At the r2SCAN molecular dynamics level, one impact of a neutral 5 eV F atom on Si(100)-(2×1):Cl with one Cl per dimer Si atom (perpendicular incidence, path 1.91 Å from one Si lying 1.2 Å below the top and 0.14 Å from a second Si lying 2.5 Å below the top, slab temperature 0 K) (remark: one trajectory, not a mean) shows a F projectile depth at deepest penetration (from the topmost host atom, positive downward) of 1.24 Å, a closest approach d_min of the incident particle to any Cl atom of 2.58 Å and a closest approach d_min of the incident particle to any Si atom of 1.37 Å.